Relaxed structures from a DFT study of Nb on Zr's site next to Y on Zr's site in ZrO2 (P21/c)

They can include metastable forms, forms that only their symmetry keeps from distorting, and reference structures, such as a clean host or a free molecule. Many lattices were held, and may come from another functional. Learned potentials proposed many of the starting structures, and made any amorphous part.

A supercell with the defect (1 Nb, 96 O, 1 Y and 46 Zr atoms, charge +1, net moment 1 μB), relaxed in HSE06:
144
Lattice="-4.2917 -10.4497 -5.2508 4.2917 -10.4497 5.2508 -11.1685 5.2249 5.2802" pbc="T T T"
Zr -3.375 -10.233 -3.723
O -4.915 -9.077 -2.753
O -4.512 -11.774 -2.513
O -4.47 -6.532 -2.495
O -2.623 -14.77 -1.843
O -7.797 -9.557 -1.828
O -2.612 -9.551 -1.835
O -2.595 -4.298 -1.833
Zr -6.069 -10.649 -1.527
Zr -6.077 -5.464 -1.509
Zr -3.816 -13.279 -1.101
Zr -8.985 -8.059 -1.072
Zr -3.806 -8.061 -1.088
O -7.259 -12.154 -0.806
O -2.103 -12.162 -0.782
O -12.422 -6.933 -0.765
O -7.275 -6.936 -0.764
O -2.105 -6.928 -0.792
O -1.975 -17.34 -0.716
O -0.266 -19.692 -0.182
O -5.383 -14.385 -0.126
O -0.21 -14.397 -0.119
O -10.548 -9.183 -0.088
O -5.385 -9.18 -0.127
O -0.223 -9.179 -0.141
O -10.539 -3.96 -0.116
O -5.382 -3.971 -0.123
O -0.236 -3.941 -0.121
O -4.925 -11.712 0.123
O -10.09 -6.5 0.148
O -4.939 -6.5 0.128
O -3.037 -13.988 0.786
O -8.206 -8.74 0.809
O -3.047 -8.741 0.788
O -13.39 -3.5 0.808
O -8.21 -3.527 0.789
O -3.049 -3.473 0.78
Zr -1.196 -17.982 1.121
Zr -6.486 -12.834 1.099
Zr -1.346 -12.844 1.106
Zr -11.648 -7.617 1.129
Zr -6.499 -7.617 1.119
Zr -1.341 -7.607 1.092
Zr -11.648 -2.393 1.111
Zr -6.527 -2.413 1.105
Zr -1.332 -2.39 1.11
Zr -4.261 -15.452 1.526
Zr 0.947 -15.419 1.529
Zr -9.398 -10.232 1.543
Zr -4.238 -10.233 1.533
Zr 0.905 -10.247 1.515
Zr -9.41 -5.01 1.545
Zr -4.255 -5 1.529
Zr 0.894 -5.001 1.524
Zr -4.357 0.131 1.587
O -7.687 -11.347 1.841
O -2.587 -6.129 1.83
O -2.54 -0.843 1.78
O -2.563 -16.667 1.856
O -2.535 -11.361 1.852
O -12.852 -6.125 1.863
O -7.701 -6.13 1.86
O -7.688 -0.903 1.859
O -5.81 -14.336 2.501
O -0.656 -14.331 2.512
O -10.953 -9.097 2.524
O -5.801 -9.11 2.512
O -0.64 -9.147 2.463
O -10.973 -3.883 2.512
O -5.824 -3.875 2.516
O -0.668 -3.842 2.501
O -5.844 1.342 2.556
O -0.272 -6.481 2.67
O -5.369 -17.024 2.769
O -10.514 -11.805 2.763
O -5.355 -11.798 2.752
O -0.185 -11.796 2.765
O -10.517 -6.563 2.779
O -5.368 -6.562 2.766
O -10.504 -1.347 2.762
O -5.367 -1.339 2.765
O -8.627 -14.769 3.422
O -3.473 -14.782 3.41
O -8.632 -9.555 3.444
O -3.465 -9.549 3.426
O -8.639 -4.322 3.435
O -3.492 -4.313 3.413
O -8.648 0.886 3.449
O 1.811 -9.668 3.471
Zr -6.926 -15.903 3.74
Zr -6.923 -10.677 3.736
Zr -1.763 -10.666 3.745
Zr -12.062 -10.65 3.749
Zr -6.93 -5.442 3.744
Zr -1.798 -5.432 3.724
Zr -12.079 -5.443 3.757
Zr -12.062 -0.221 3.751
Zr -6.952 -0.22 3.769
Zr -4.682 -13.29 4.15
Zr 0.451 -13.3 4.144
Y 0.483 -7.983 4.114
Zr -9.824 -13.293 4.151
Zr -9.822 -8.052 4.169
Zr -4.675 -8.062 4.159
Zr -9.839 -2.833 4.17
Zr -4.686 -2.835 4.175
Zr -9.824 2.388 4.184
O 2.248 -12.127 4.397
O -8.107 -12.185 4.461
O -2.971 -12.167 4.469
O -8.125 -6.921 4.499
O -2.967 -6.949 4.465
O -8.129 -1.725 4.498
O -6.248 -9.182 5.141
O -1.093 -9.238 5.23
O -6.248 -3.956 5.153
O -0.637 -11.768 5.385
O -10.83 -11.708 5.421
O -5.787 -11.724 5.385
O -10.935 -6.49 5.415
O -5.783 -6.498 5.41
O -0.681 -6.457 5.406
O -10.937 -1.265 5.378
O -5.797 -1.272 5.393
O -10.972 3.979 5.374
O -3.909 -3.511 6.046
O -9.051 -8.703 6.072
O -3.923 -8.738 6.058
O -9.084 -3.511 6.099
O -9.073 1.728 6.066
O 1.349 -8.794 6.157
Zr -7.333 -7.622 6.369
Zr -2.212 -7.624 6.368
Zr -7.368 -2.397 6.386
Zr -5.107 -10.237 6.788
Zr -5.107 -4.995 6.793
O -8.526 -11.329 7.108
O -3.422 -6.138 7.11
O -8.569 -0.906 7.124
O -8.497 -6.098 7.153
O -6.656 -9.091 7.775
O -6.697 -3.915 7.788
O -6.27 -6.53 8.074
Nb -7.805 -5.487 9.006
